Calculated properties

neptunyl(VI) fluoride (space group R-3m), sheet, 2 ML by HSE06 → ionization potential 9.62 eV
FrK2NbO4 (100) (space group I-42m), 6.5-Å-thick slab by r2SCAN → ionization potential 5.32 eV